r²SCAN run on PbZnCd2Se2Te2 (Cm) finished: volume = 31.2 Å³/atom
r²SCAN run on TaCu3Zn2 (P4/mmm) finished: lattice constant a = 2.825 Å, lattice constant c = 9.926 Å, density = 10.53 g/cm³, mean distance to the nearest neighbour = 2.556 Å, mean distance from Ta to its 12 nearest neighbours = 2.765 Å